DFT results

Task: estimate the HSE result for the point defect La(Ba) (12-fold site) in Cu₂Mg₂Ba₃Sb₄ [P3̄m1] (1 of 12 replaced).
Answer: calculated widest gap near the Fermi level 0.422 eV and calculated gap between filled and empty levels 0.000 eV

Task: estimate the r²SCAN+D3(BJ) result for CdSrSbBr [R3̄m].
Answer: calculated widest gap near the Fermi level 0.696 eV and calculated gap between filled and empty levels 0.696 eV

Task: estimate the r²SCAN result for SiO₂ (silicon dioxide) [P1].
Answer: calculated widest gap near the Fermi level 6.515 eV and calculated gap between filled and empty levels 6.515 eV
Experimentally, SiO2 (amorphous) has a band gap of 8.9 eV (approximate).

Task: estimate the HSE result for HgCd₅Se₄Te₂ [Cm].
Answer: calculated widest gap near the Fermi level 0.946 eV and calculated gap between filled and empty levels 0.946 eV

Task: estimate the AM05 result for a neutral In-on-Se antisite (3-fold site) in YInSe2 [R3m] (28-atom cell) (remark: doubtful: the moment doesn't fit the electron count, so bands are partly filled on this k-mesh).
Answer: calculated widest gap near the Fermi level 0.448 eV and calculated gap between filled and empty levels 0.000 eV

Q: What does HISS+SOC give for a vanadium substitutional on tantalum (site 2 of 2) in anosovite-type tantalum(V) nitride (1 of 18 replaced)?
A: The calculated widest gap near the Fermi level is 2.743 eV and the calculated gap between filled and empty levels is 2.743 eV.

Task: estimate the CAM-B3LYP result for ordered Cs₀.₅K₀.₅CdSb [P3̄m1].
Answer: calculated widest gap near the Fermi level 2.917 eV and calculated gap between filled and empty levels 2.917 eV

Q: What does PBEsol0 give for β-gallium(II) sulfide [P6₃/mmc]?
A: The calculated widest gap near the Fermi level is 2.996 eV and the calculated gap between filled and empty levels is 2.996 eV.
In experiments on GaS (P63/mmc), the band gap is 2.5 eV.

Q: What does HSE give for the point defect Mn(Ta) in Ta₂O₅ (tantalum(V) oxide) [Pmmn] (12.5% Mn doping)?
A: The calculated widest gap near the Fermi level is 2.033 eV, the calculated gap between filled and empty levels is 2.033 eV, the net spin moment of the cell is 2 μB and the largest spin moment on one atom is 2.631 μB.
Experimentally, undoped Ta2O5 (phase not stated) has a band gap of 3.9 eV.

Q: What does HSE give for the point defect O(N) (site 3 of 6) in Al₂ScB₃N₆ [Cm] (16.7% O doping)?
A: The calculated widest gap near the Fermi level is 1.816 eV and the calculated gap between filled and empty levels is 0.000 eV.

Q: What does PBE0 give for Ba2SiSe4 [Ama2]?
A: The calculated widest gap near the Fermi level is 4.241 eV and the calculated gap between filled and empty levels is 4.241 eV.

Task: estimate the HSE result for Mg substituting for Cd (site 1 of 4) in Cd2Zn2S3Se [R3m] (1 in 12).
Answer: calculated widest gap near the Fermi level 1.567 eV and calculated gap between filled and empty levels 1.567 eV